Relaxed structures from a DFT study of Ni on Fe's site at the 1/2⟨111⟩ edge dislocation in Fe (Im-3m)

They can include metastable forms and reference structures, such as a clean host or a free molecule. Learned potentials proposed many of the starting structures, and made any amorphous part.

The defect in the dipole's cell (Fe413Ni, net moment 945.7 μB), relaxed in RPBE with the first 233 atoms held:
414
Lattice="28.8571 0 0 0.4601 24.302 -2.3368 0 0 7.0104" pbc="T T T"
Fe 10.342 15.411 -1.198
Fe 5.468 15.49 -1.177
Fe 7.91 15.481 -1.188
Fe 5.448 19.534 -1.18
Fe 7.968 19.529 -1.183
Fe 10.491 19.472 -1.189
Fe 13.246 23.34 -1.177
Fe 2.821 23.474 -1.182
Fe 5.424 23.541 -1.181
Fe 8.023 23.536 -1.177
Fe 10.628 23.46 -1.176
Fe 2.915 5.142 -0.064
Fe 28.783 9.1 -0.054
Fe 2.311 9.251 -0.061
Fe 13.74 0.964 -0.013
Fe 0.549 1.071 -0.01
Fe 11.109 1.099 -0.01
Fe 3.186 1.189 -0.013
Fe 5.828 1.248 -0.012
Fe 8.47 1.211 -0.008
Fe 16.495 4.833 -0.001
Fe 19.018 4.776 -0.006
Fe 21.538 4.771 -0.01
Fe 24.061 4.819 -0.016
Fe 13.961 4.927 0.011
Fe 26.592 4.905 -0.027
Fe 0.289 5.014 -0.045
Fe 11.392 5.044 0.03
Fe 5.758 5.228 -0.026
Fe 8.711 5.183 0.043
Fe 14.227 9.005 0.023
Fe 11.831 9.144 0.037
Fe 9.452 9.302 0.034
Fe 4.689 9.391 -0.038
Fe 7.072 9.419 0.002
Fe 11.911 13.28 -0.021
Fe 4.665 13.447 -0.009
Fe 9.506 13.398 -0.017
Fe 7.088 13.461 -0.014
Fe 12.044 17.389 -0.044
Fe 4.634 17.507 -0.006
Fe 7.11 17.518 -0.016
Fe 9.582 17.476 -0.026
Fe 12.287 21.405 -0.013
Fe 4.582 21.529 -0.014
Fe 7.143 21.545 -0.011
Fe 9.708 21.5 -0.01
Fe 3.989 7.301 1.024
Fe 23.175 6.814 1.149
Fe 25.643 6.891 1.134
Fe 28.095 6.998 1.107
Fe 1.65 7.131 1.064
Fe 3.871 11.389 1.146
Fe 11.15 15.378 1.134
Fe 8.722 15.464 1.146
Fe 11.333 19.443 1.145
Fe 18.134 2.784 1.157
Fe 20.696 2.759 1.159
Fe 23.259 2.795 1.161
Fe 15.561 2.864 1.159
Fe 25.834 2.881 1.157
Fe 12.964 2.98 1.162
Fe 28.434 2.996 1.153
Fe 2.218 3.128 1.152
Fe 10.323 3.118 1.163
Fe 4.911 3.227 1.159
Fe 7.631 3.224 1.157
Fe 18.226 6.809 1.169
Fe 20.7 6.785 1.16
Fe 15.76 6.883 1.184
Fe 13.311 6.99 1.209
Fe 6.277 7.383 1.156
Fe 13.477 11.117 1.171
Fe 11.085 11.263 1.173
Fe 6.279 11.443 1.156
Fe 8.687 11.389 1.167
Fe 3.842 15.461 1.167
Fe 6.282 15.494 1.156
Fe 3.766 19.508 1.161
Fe 6.288 19.538 1.156
Fe 8.808 19.515 1.152
Fe 14.122 23.295 1.16
Fe 1.079 23.402 1.155
Fe 11.499 23.423 1.161
Fe 3.69 23.502 1.155
Fe 6.29 23.548 1.157
Fe 8.89 23.518 1.16
Fe 10.902 7.126 1.251
Fe 8.564 7.299 1.29
Fe 14.614 0.921 2.323
Fe 27.654 0.986 2.328
Fe 1.427 1.114 2.326
Fe 11.988 1.054 2.325
Fe 4.066 1.218 2.324
Fe 6.708 1.246 2.328
Fe 9.35 1.18 2.329
Fe 17.337 4.809 2.334
Fe 19.858 4.768 2.329
Fe 22.378 4.782 2.325
Fe 24.903 4.844 2.318
Fe 14.808 4.893 2.343
Fe 27.439 4.939 2.305
Fe 1.152 5.053 2.284
Fe 3.833 5.187 2.271
Fe 6.786 5.226 2.34
Fe 0.723 9.148 2.278
Fe 3.103 9.303 2.28
Fe 5.483 9.419 2.311
Fe 12.71 13.235 2.315
Fe 3.054 13.396 2.331
Fe 7.895 13.448 2.322
Fe 10.309 13.363 2.319
Fe 5.472 13.461 2.327
Fe 5.46 17.516 2.328
Fe 7.935 17.51 2.319
Fe 10.404 17.451 2.306
Fe 13.153 21.365 2.323
Fe 2.87 21.486 2.324
Fe 5.436 21.541 2.324
Fe 7.997 21.536 2.327
Fe 10.565 21.472 2.327
Fe 12.255 5.003 2.36
Fe 9.629 5.136 2.378
Fe 15.03 8.964 2.354
Fe 12.627 9.095 2.37
Fe 10.243 9.249 2.376
Fe 7.866 9.39 2.351
Fe 28.905 7.039 3.431
Fe 2.44 7.182 3.382
Fe 4.756 7.35 3.377
Fe 16.42 2.832 3.494
Fe 18.988 2.769 3.494
Fe 21.55 2.764 3.497
Fe 24.116 2.819 3.496
Fe 13.833 2.939 3.498
Fe 26.697 2.917 3.492
Fe 0.451 3.039 3.488
Fe 11.209 3.071 3.5
Fe 3.111 3.171 3.49
Fe 5.817 3.244 3.495
Fe 8.532 3.199 3.496
Fe 19.05 6.795 3.502
Fe 21.525 6.789 3.493
Fe 23.999 6.835 3.481
Fe 16.581 6.854 3.515
Fe 26.463 6.924 3.462
Fe 14.125 6.951 3.536
Fe 11.882 11.214 3.51
Fe 2.27 11.309 3.478
Fe 4.673 11.418 3.485
Fe 7.082 11.437 3.497
Fe 9.487 11.352 3.507
Fe 11.955 15.34 3.467
Fe 9.533 15.44 3.479
Fe 4.654 15.479 3.5
Fe 7.096 15.491 3.49
Fe 12.178 19.412 3.478
Fe 4.607 19.524 3.496
Fe 7.127 19.537 3.492
Fe 9.649 19.496 3.487
Fe 1.951 23.44 3.492
Fe 12.372 23.383 3.498
Fe 4.557 23.525 3.493
Fe 7.157 23.547 3.496
Fe 9.758 23.492 3.498
Fe 11.698 7.077 3.571
Fe 9.333 7.237 3.621
Fe 7.034 7.377 3.561
Fe 28.29 4.976 4.635
Fe 2.024 5.096 4.615
Fe 4.773 5.219 4.62
Fe 1.518 9.198 4.612
Fe 3.895 9.351 4.624
Fe 11.225 17.422 4.637
Fe 15.487 0.881 4.66
Fe 12.864 1.009 4.661
Fe 28.53 1.028 4.664
Fe 10.23 1.141 4.664
Fe 2.307 1.154 4.661
Fe 4.947 1.239 4.66
Fe 7.589 1.234 4.666
Fe 18.177 4.79 4.668
Fe 20.698 4.767 4.664
Fe 23.219 4.798 4.66
Fe 15.652 4.861 4.676
Fe 25.747 4.873 4.651
Fe 13.11 4.964 4.69
Fe 10.52 5.088 4.71
Fe 7.771 5.216 4.704
Fe 15.835 8.926 4.686
Fe 13.426 9.048 4.701
Fe 11.036 9.196 4.713
Fe 6.278 9.429 4.661
Fe 8.66 9.35 4.698
Fe 11.11 13.323 4.654
Fe 3.859 13.425 4.666
Fe 8.701 13.426 4.658
Fe 6.28 13.466 4.662
Fe 3.81 17.491 4.672
Fe 6.285 17.52 4.662
Fe 8.759 17.496 4.652
Fe 11.425 21.441 4.663
Fe 3.726 21.51 4.661
Fe 6.29 21.546 4.662
Fe 8.852 21.521 4.665
Fe 3.219 7.24 5.703
Fe 17.278 2.805 5.83
Fe 19.842 2.76 5.832
Fe 22.404 2.776 5.834
Fe 24.974 2.848 5.832
Fe 14.699 2.899 5.833
Fe 12.089 3.024 5.836
Fe 27.563 2.955 5.827
Fe 1.332 3.083 5.825
Fe 4.009 3.205 5.829
Fe 6.725 3.243 5.831
Fe 9.43 3.163 5.835
Fe 17.403 6.829 5.847
Fe 19.875 6.787 5.836
Fe 22.351 6.799 5.826
Fe 24.822 6.861 5.813
Fe 27.28 6.96 5.791
Fe 0.853 7.084 5.754
Fe 5.519 7.377 5.761
Fe 12.679 11.165 5.846
Fe 10.287 11.309 5.845
Fe 3.07 11.352 5.816
Fe 5.476 11.437 5.826
Fe 7.885 11.418 5.837
Fe 14.941 6.915 5.864
Fe 12.502 7.032 5.894
Fe 10.112 7.178 5.942
Fe 7.797 7.349 5.946
Fe 19.918 14.892 -1.201
Fe 22.302 14.902 -1.153
Fe 17.539 15.013 -1.23
Fe 15.158 15.164 -1.228
Fe 0.611 15.335 -1.152
Fe 12.759 15.3 -1.212
Fe 3.032 15.437 -1.166
Fe 18.241 19.131 -1.238
Fe 21.164 19.075 -1.172
Fe 15.583 19.263 -1.222
Fe 0.394 19.402 -1.163
Fe 13.022 19.376 -1.201
Fe 2.925 19.488 -1.174
Fe 18.508 23.099 -1.18
Fe 21.151 23.056 -1.179
Fe 23.792 23.112 -1.177
Fe 15.872 23.209 -1.179
Fe 26.432 23.233 -1.181
Fe 29.061 23.362 -1.182
Fe 24.679 15.049 -1.125
Fe 27.065 15.203 -1.134
Fe 24.046 19.16 -1.136
Fe 26.693 19.292 -1.145
Fe 19.201 16.969 -0.136
Fe 16.88 17.134 -0.12
Fe 14.486 17.273 -0.073
Fe 16.357 0.847 -0.013
Fe 18.962 0.769 -0.012
Fe 21.56 0.763 -0.009
Fe 24.163 0.83 -0.007
Fe 26.778 0.943 -0.008
Fe 19.074 8.824 -0.002
Fe 21.516 8.813 -0.012
Fe 16.642 8.894 0.008
Fe 23.955 8.865 -0.024
Fe 26.379 8.967 -0.038
Fe 19.1 12.889 -0.019
Fe 21.511 12.865 -0.005
Fe 23.92 12.939 -0.001
Fe 16.699 13.001 -0.028
Fe 14.306 13.141 -0.026
Fe 26.315 13.085 0.005
Fe 28.708 13.232 0.001
Fe 2.252 13.361 -0.005
Fe 21.481 16.913 0.018
Fe 28.569 17.346 0.031
Fe 2.166 17.445 0.008
Fe 17.54 21.149 -0.017
Fe 20.24 21.065 -0.012
Fe 22.958 21.094 -0.013
Fe 25.644 21.222 -0.01
Fe 14.89 21.283 -0.018
Fe 28.276 21.351 -0.009
Fe 2.011 21.458 -0.012
Fe 23.784 17.063 0.13
Fe 26.144 17.22 0.073
Fe 25.538 10.979 1.15
Fe 27.937 11.117 1.144
Fe 1.473 11.263 1.141
Fe 18.329 14.964 1.115
Fe 15.952 15.115 1.106
Fe 13.561 15.257 1.119
Fe 19.166 19.099 1.108
Fe 16.45 19.221 1.108
Fe 13.871 19.34 1.129
Fe 20.703 10.837 1.159
Fe 18.282 10.88 1.162
Fe 23.127 10.873 1.154
Fe 15.874 10.984 1.166
Fe 20.707 14.873 1.153
Fe 23.096 14.947 1.196
Fe 25.475 15.102 1.211
Fe 27.866 15.249 1.196
Fe 1.416 15.374 1.18
Fe 22.162 19.078 1.187
Fe 24.954 19.211 1.203
Fe 27.553 19.333 1.184
Fe 1.239 19.434 1.169
Fe 19.39 23.073 1.156
Fe 22.031 23.064 1.16
Fe 24.673 23.149 1.159
Fe 16.751 23.167 1.157
Fe 27.31 23.277 1.155
Fe 19.981 16.95 2.235
Fe 17.667 17.08 2.201
Fe 17.226 0.815 2.324
Fe 19.828 0.758 2.326
Fe 22.426 0.778 2.329
Fe 25.033 0.864 2.329
Fe 19.887 8.813 2.331
Fe 22.33 8.824 2.321
Fe 17.451 8.865 2.342
Fe 24.765 8.895 2.309
Fe 27.183 9.008 2.293
Fe 19.903 12.868 2.321
Fe 22.312 12.879 2.333
Fe 17.498 12.958 2.311
Fe 24.715 12.994 2.342
Fe 15.104 13.093 2.309
Fe 27.111 13.135 2.341
Fe 0.65 13.277 2.336
Fe 15.293 17.23 2.25
Fe 12.863 17.352 2.285
Fe 2.988 17.471 2.34
Fe 18.434 21.114 2.323
Fe 21.148 21.051 2.321
Fe 23.857 21.123 2.328
Fe 15.767 21.239 2.318
Fe 26.528 21.266 2.329
Fe 29.144 21.39 2.328
Ni 22.263 16.92 2.424
Fe 24.578 17.125 2.445
Fe 26.955 17.266 2.391
Fe 0.529 17.383 2.359
Fe 16.747 15.064 3.442
Fe 17.33 19.178 3.441
Fe 21.511 10.839 3.494
Fe 16.675 10.944 3.501
Fe 19.088 10.856 3.498
Fe 23.932 10.905 3.489
Fe 26.338 11.023 3.484
Fe 14.275 11.071 3.506
Fe 28.734 11.165 3.479
Fe 19.125 14.925 3.458
Fe 21.506 14.867 3.508
Fe 23.89 14.993 3.544
Fe 14.361 15.211 3.451
Fe 26.268 15.155 3.544
Fe 28.666 15.295 3.528
Fe 2.223 15.408 3.512
Fe 20.109 19.086 3.479
Fe 23.124 19.108 3.534
Fe 14.724 19.302 3.459
Fe 25.827 19.252 3.535
Fe 28.404 19.368 3.516
Fe 2.083 19.463 3.503
Fe 17.63 23.13 3.494
Fe 20.271 23.059 3.492
Fe 22.912 23.082 3.497
Fe 25.552 23.189 3.494
Fe 14.995 23.253 3.496
Fe 28.186 23.32 3.492
Fe 18.441 17.02 4.524
Fe 25.573 8.929 4.641
Fe 27.984 9.052 4.625
Fe 15.901 13.046 4.645
Fe 13.509 13.189 4.649
Fe 20.73 16.913 4.63
Fe 16.091 17.183 4.572
Fe 13.677 17.314 4.612
Fe 18.094 0.789 4.661
Fe 20.694 0.756 4.664
Fe 23.294 0.801 4.666
Fe 25.905 0.902 4.666
Fe 18.262 8.841 4.675
Fe 20.702 8.809 4.665
Fe 23.143 8.841 4.653
Fe 18.297 12.919 4.65
Fe 20.702 12.851 4.667
Fe 23.116 12.91 4.671
Fe 25.517 13.035 4.679
Fe 27.91 13.184 4.676
Fe 1.45 13.321 4.671
Fe 27.757 17.307 4.717
Fe 1.345 17.415 4.688
Fe 19.334 21.089 4.664
Fe 22.059 21.066 4.657
Fe 16.65 21.194 4.656
Fe 24.756 21.175 4.664
Fe 14.018 21.325 4.658
Fe 27.404 21.309 4.666
Fe 1.15 21.426 4.663
Fe 23.019 16.994 4.807
Fe 25.351 17.17 4.762
Fe 19.895 10.842 5.835
Fe 17.478 10.91 5.837
Fe 22.319 10.851 5.83
Fe 24.735 10.938 5.824
Fe 15.074 11.026 5.841
Fe 27.138 11.069 5.82
Fe 0.675 11.214 5.815

The defect in the dipole's cell (Fe413Ni, net moment 945.1 μB), relaxed in RPBE with the first 238 atoms held:
414
Lattice="28.8571 0 0 0.4601 24.302 -2.3368 0 0 7.0104" pbc="T T T"
Fe 0.606 15.337 -1.153
Fe 3.03 15.437 -1.166
Fe 10.342 15.411 -1.198
Fe 5.468 15.49 -1.177
Fe 7.91 15.481 -1.188
Fe 2.925 19.487 -1.174
Fe 5.448 19.534 -1.18
Fe 7.968 19.529 -1.183
Fe 2.821 23.474 -1.182
Fe 5.424 23.541 -1.181
Fe 8.023 23.536 -1.177
Fe 10.628 23.46 -1.176
Fe 2.915 5.142 -0.064
Fe 28.783 9.1 -0.054
Fe 2.311 9.251 -0.061
Fe 0.549 1.071 -0.01
Fe 11.109 1.099 -0.01
Fe 3.186 1.189 -0.013
Fe 5.828 1.248 -0.012
Fe 8.47 1.211 -0.008
Fe 16.495 4.833 -0.001
Fe 19.018 4.776 -0.006
Fe 21.538 4.771 -0.01
Fe 24.061 4.819 -0.016
Fe 13.961 4.927 0.011
Fe 26.592 4.905 -0.027
Fe 0.289 5.014 -0.045
Fe 11.392 5.044 0.03
Fe 5.758 5.228 -0.026
Fe 8.711 5.183 0.043
Fe 19.075 8.824 -0.002
Fe 21.517 8.815 -0.012
Fe 16.642 8.893 0.009
Fe 23.954 8.869 -0.023
Fe 14.227 9.005 0.023
Fe 26.378 8.969 -0.037
Fe 11.831 9.144 0.037
Fe 9.452 9.302 0.034
Fe 4.689 9.391 -0.038
Fe 7.072 9.419 0.002
Fe 28.705 13.234 0.001
Fe 11.911 13.28 -0.021
Fe 2.25 13.361 -0.005
Fe 4.665 13.447 -0.009
Fe 9.506 13.398 -0.017
Fe 7.088 13.461 -0.014
Fe 2.163 17.444 0.007
Fe 4.634 17.507 -0.006
Fe 7.11 17.518 -0.016
Fe 9.582 17.476 -0.026
Fe 2.012 21.458 -0.012
Fe 4.582 21.529 -0.014
Fe 7.143 21.545 -0.011
Fe 9.708 21.5 -0.01
Fe 3.989 7.301 1.024
Fe 23.175 6.814 1.149
Fe 25.643 6.891 1.134
Fe 28.095 6.998 1.107
Fe 1.65 7.131 1.064
Fe 27.935 11.119 1.145
Fe 1.472 11.263 1.141
Fe 3.871 11.389 1.146
Fe 8.722 15.464 1.146
Fe 25.834 2.881 1.157
Fe 12.964 2.98 1.162
Fe 28.434 2.996 1.153
Fe 2.218 3.128 1.152
Fe 10.323 3.118 1.163
Fe 4.911 3.227 1.159
Fe 7.631 3.224 1.157
Fe 18.226 6.809 1.169
Fe 20.7 6.785 1.16
Fe 15.76 6.883 1.184
Fe 13.311 6.99 1.209
Fe 6.277 7.383 1.156
Fe 13.477 11.117 1.171
Fe 11.085 11.263 1.173
Fe 6.279 11.443 1.156
Fe 8.687 11.389 1.167
Fe 1.412 15.374 1.179
Fe 3.842 15.461 1.167
Fe 6.282 15.494 1.156
Fe 3.766 19.508 1.161
Fe 6.288 19.538 1.156
Fe 8.808 19.515 1.152
Fe 1.079 23.402 1.155
Fe 3.69 23.502 1.155
Fe 6.29 23.548 1.157
Fe 8.89 23.518 1.16
Fe 10.902 7.126 1.251
Fe 8.564 7.299 1.29
Fe 27.654 0.986 2.328
Fe 1.427 1.114 2.326
Fe 11.988 1.054 2.325
Fe 4.066 1.218 2.324
Fe 6.708 1.246 2.328
Fe 9.35 1.18 2.329
Fe 17.337 4.809 2.334
Fe 19.858 4.768 2.329
Fe 22.378 4.782 2.325
Fe 24.903 4.844 2.318
Fe 14.808 4.893 2.343
Fe 27.439 4.939 2.305
Fe 1.152 5.053 2.284
Fe 3.833 5.187 2.271
Fe 6.786 5.226 2.34
Fe 19.888 8.814 2.332
Fe 22.33 8.826 2.321
Fe 17.452 8.864 2.342
Fe 24.764 8.898 2.31
Fe 27.182 9.01 2.294
Fe 0.723 9.148 2.278
Fe 3.103 9.303 2.28
Fe 5.483 9.419 2.311
Fe 0.647 13.279 2.336
Fe 3.054 13.396 2.331
Fe 7.895 13.448 2.322
Fe 10.309 13.363 2.319
Fe 5.472 13.461 2.327
Fe 2.986 17.47 2.34
Fe 5.46 17.516 2.328
Fe 7.935 17.51 2.319
Fe 10.404 17.451 2.306
Fe 2.87 21.486 2.324
Fe 5.436 21.541 2.324
Fe 7.997 21.536 2.327
Fe 10.565 21.472 2.327
Fe 12.255 5.003 2.36
Fe 9.629 5.136 2.378
Fe 15.03 8.964 2.354
Fe 12.627 9.095 2.37
Fe 10.243 9.249 2.376
Fe 7.866 9.39 2.351
Fe 28.905 7.039 3.431
Fe 2.44 7.182 3.382
Fe 4.756 7.35 3.377
Fe 13.833 2.939 3.498
Fe 26.697 2.917 3.492
Fe 0.451 3.039 3.488
Fe 11.209 3.071 3.5
Fe 3.111 3.171 3.49
Fe 5.817 3.244 3.495
Fe 8.532 3.199 3.496
Fe 19.05 6.795 3.502
Fe 21.525 6.789 3.493
Fe 23.999 6.835 3.481
Fe 16.581 6.854 3.515
Fe 26.463 6.924 3.462
Fe 14.125 6.951 3.536
Fe 26.337 11.027 3.485
Fe 14.275 11.069 3.506
Fe 11.882 11.214 3.51
Fe 28.733 11.167 3.479
Fe 2.27 11.309 3.478
Fe 4.673 11.418 3.485
Fe 7.082 11.437 3.497
Fe 9.487 11.352 3.507
Fe 2.22 15.408 3.512
Fe 9.533 15.44 3.479
Fe 4.654 15.479 3.5
Fe 7.096 15.491 3.49
Fe 2.083 19.462 3.503
Fe 4.607 19.524 3.496
Fe 7.127 19.537 3.492
Fe 9.649 19.496 3.487
Fe 1.951 23.44 3.492
Fe 4.557 23.525 3.493
Fe 7.157 23.547 3.496
Fe 9.758 23.492 3.498
Fe 11.698 7.077 3.571
Fe 9.333 7.237 3.621
Fe 7.034 7.377 3.561
Fe 28.29 4.976 4.635
Fe 2.024 5.096 4.615
Fe 4.773 5.219 4.62
Fe 25.572 8.932 4.641
Fe 27.984 9.053 4.625
Fe 1.518 9.198 4.612
Fe 3.895 9.351 4.624
Fe 28.53 1.028 4.664
Fe 10.23 1.141 4.664
Fe 2.307 1.154 4.661
Fe 4.947 1.239 4.66
Fe 7.589 1.234 4.666
Fe 18.177 4.79 4.668
Fe 20.698 4.767 4.664
Fe 23.219 4.798 4.66
Fe 15.652 4.861 4.676
Fe 25.747 4.873 4.651
Fe 13.11 4.964 4.69
Fe 10.52 5.088 4.71
Fe 7.771 5.216 4.704
Fe 18.263 8.841 4.675
Fe 20.703 8.811 4.664
Fe 23.143 8.844 4.654
Fe 15.835 8.926 4.686
Fe 13.426 9.048 4.701
Fe 11.036 9.196 4.713
Fe 6.278 9.429 4.661
Fe 8.66 9.35 4.698
Fe 1.448 13.322 4.671
Fe 11.11 13.323 4.654
Fe 3.859 13.425 4.666
Fe 8.701 13.426 4.658
Fe 6.28 13.466 4.662
Fe 1.342 17.415 4.688
Fe 3.81 17.491 4.672
Fe 6.285 17.52 4.662
Fe 8.759 17.496 4.652
Fe 1.152 21.425 4.664
Fe 3.726 21.51 4.661
Fe 6.29 21.546 4.662
Fe 8.852 21.521 4.665
Fe 3.219 7.24 5.703
Fe 12.089 3.024 5.836
Fe 27.563 2.955 5.827
Fe 1.332 3.083 5.825
Fe 4.009 3.205 5.829
Fe 6.725 3.243 5.831
Fe 9.43 3.163 5.835
Fe 17.403 6.829 5.847
Fe 19.875 6.787 5.836
Fe 22.351 6.799 5.826
Fe 24.822 6.861 5.813
Fe 27.28 6.96 5.791
Fe 0.853 7.084 5.754
Fe 5.519 7.377 5.761
Fe 27.137 11.072 5.82
Fe 0.674 11.216 5.814
Fe 12.679 11.165 5.846
Fe 10.287 11.309 5.845
Fe 3.07 11.352 5.816
Fe 5.476 11.437 5.826
Fe 7.885 11.418 5.837
Fe 14.941 6.915 5.864
Fe 12.502 7.032 5.894
Fe 10.112 7.178 5.942
Fe 7.797 7.349 5.946
Fe 19.911 14.892 -1.191
Fe 17.53 14.997 -1.222
Fe 15.151 15.157 -1.226
Fe 12.756 15.299 -1.212
Fe 18.271 19.117 -1.225
Fe 15.594 19.258 -1.222
Fe 0.395 19.401 -1.162
Fe 13.026 19.377 -1.202
Fe 10.491 19.472 -1.189
Fe 18.516 23.099 -1.177
Fe 21.161 23.059 -1.179
Fe 23.804 23.118 -1.176
Fe 15.879 23.203 -1.18
Fe 26.439 23.235 -1.179
Fe 13.247 23.339 -1.177
Fe 29.064 23.362 -1.181
Fe 22.293 14.916 -1.146
Fe 24.673 15.054 -1.126
Fe 27.058 15.206 -1.135
Fe 21.262 19.086 -1.143
Fe 24.079 19.162 -1.125
Fe 26.701 19.291 -1.142
Fe 19.184 16.96 -0.117
Fe 16.867 17.122 -0.127
Fe 14.48 17.27 -0.076
Fe 16.358 0.846 -0.013
Fe 18.964 0.772 -0.011
Fe 21.563 0.766 -0.01
Fe 24.166 0.833 -0.008
Fe 26.78 0.944 -0.008
Fe 13.741 0.964 -0.013
Fe 19.1 12.886 -0.016
Fe 21.508 12.87 -0.003
Fe 16.698 12.992 -0.024
Fe 23.914 12.954 0.006
Fe 14.305 13.137 -0.025
Fe 26.311 13.09 0.007
Fe 28.562 17.346 0.03
Fe 12.042 17.389 -0.045
Fe 17.561 21.141 -0.014
Fe 20.268 21.066 -0.007
Fe 22.983 21.102 -0.005
Fe 25.658 21.224 -0.003
Fe 14.9 21.278 -0.016
Fe 12.289 21.404 -0.013
Fe 28.281 21.351 -0.006
Fe 21.459 16.932 0.065
Fe 23.762 17.068 0.121
Fe 26.132 17.222 0.068
Fe 18.325 14.951 1.121
Fe 15.945 15.103 1.107
Fe 13.557 15.254 1.119
Fe 11.149 15.378 1.134
Fe 19.206 19.098 1.121
Fe 16.469 19.21 1.113
Fe 13.876 19.339 1.129
Fe 11.333 19.444 1.145
Fe 18.133 2.785 1.157
Fe 20.697 2.76 1.159
Fe 23.26 2.796 1.16
Fe 15.561 2.865 1.159
Fe 20.705 10.84 1.16
Fe 18.284 10.878 1.164
Fe 23.126 10.881 1.156
Fe 15.875 10.98 1.167
Fe 25.536 10.984 1.151
Fe 20.705 14.882 1.165
Fe 23.089 14.954 1.199
Fe 25.466 15.108 1.21
Fe 27.858 15.252 1.196
Fe 22.255 19.082 1.201
Fe 24.971 19.211 1.209
Fe 27.555 19.33 1.187
Fe 1.24 19.433 1.17
Fe 19.4 23.072 1.158
Fe 22.043 23.072 1.158
Fe 16.757 23.163 1.157
Fe 24.681 23.152 1.161
Fe 14.122 23.294 1.159
Fe 27.314 23.278 1.157
Fe 11.5 23.423 1.161
Fe 17.633 17.046 2.191
Fe 15.278 17.222 2.247
Fe 17.228 0.814 2.324
Fe 19.83 0.762 2.326
Fe 22.43 0.781 2.329
Fe 14.615 0.921 2.324
Fe 25.036 0.866 2.33
Fe 19.903 12.87 2.326
Fe 22.311 12.889 2.338
Fe 17.498 12.95 2.314
Fe 24.714 12.996 2.344
Fe 15.102 13.087 2.311
Fe 27.108 13.139 2.342
Fe 12.709 13.234 2.314
Fe 19.934 16.959 2.278
Fe 12.858 17.352 2.284
Fe 18.452 21.115 2.322
Fe 21.17 21.054 2.331
Fe 23.876 21.131 2.336
Fe 15.782 21.23 2.321
Fe 26.538 21.268 2.334
Fe 13.156 21.365 2.323
Fe 29.147 21.389 2.329
Fe 22.226 16.95 2.449
Fe 24.542 17.125 2.44
Fe 26.937 17.266 2.39
Fe 0.522 17.381 2.358
Fe 16.737 15.047 3.447
Fe 17.377 19.155 3.437
Fe 16.42 2.833 3.495
Fe 18.988 2.77 3.495
Fe 21.551 2.766 3.497
Fe 24.117 2.82 3.496
Fe 21.513 10.845 3.496
Fe 16.676 10.94 3.503
Fe 19.09 10.857 3.5
Fe 23.931 10.91 3.491
Fe 19.117 14.92 3.468
Fe 21.499 14.896 3.518
Fe 23.882 15 3.543
Fe 14.355 15.206 3.452
Fe 26.261 15.158 3.543
Fe 11.953 15.34 3.466
Fe 28.66 15.296 3.527
Ni 20.219 19.107 3.499
Fe 14.731 19.299 3.46
Fe 25.841 19.252 3.539
Fe 12.178 19.412 3.477
Fe 28.405 19.366 3.517
Fe 17.639 23.125 3.496
Fe 20.281 23.061 3.494
Fe 22.921 23.087 3.496
Fe 15.001 23.248 3.495
Fe 25.559 23.192 3.496
Fe 28.19 23.32 3.493
Fe 12.373 23.382 3.498
Fe 23.162 19.109 3.559
Fe 18.412 16.995 4.53
Fe 15.899 13.038 4.649
Fe 13.507 13.186 4.65
Fe 16.079 17.175 4.565
Fe 13.67 17.312 4.61
Fe 11.224 17.422 4.637
Fe 18.097 0.788 4.662
Fe 20.697 0.761 4.663
Fe 23.298 0.805 4.666
Fe 15.488 0.881 4.661
Fe 25.908 0.904 4.666
Fe 12.865 1.008 4.661
Fe 18.298 12.914 4.654
Fe 20.705 12.864 4.666
Fe 23.113 12.918 4.678
Fe 25.513 13.042 4.681
Fe 27.906 13.187 4.677
Fe 20.711 16.95 4.665
Fe 27.748 17.307 4.714
Fe 19.364 21.081 4.667
Fe 22.087 21.082 4.671
Fe 16.673 21.179 4.656
Fe 24.771 21.177 4.671
Fe 14.025 21.323 4.659
Fe 27.411 21.31 4.67
Fe 11.426 21.44 4.662
Fe 23 16.995 4.805
Fe 25.337 17.174 4.757
Fe 17.278 2.806 5.831
Fe 19.843 2.762 5.832
Fe 22.405 2.778 5.834
Fe 24.975 2.849 5.832
Fe 14.699 2.9 5.834
Fe 19.897 10.843 5.835
Fe 17.479 10.906 5.839
Fe 22.32 10.859 5.831
Fe 24.734 10.944 5.826
Fe 15.074 11.023 5.842
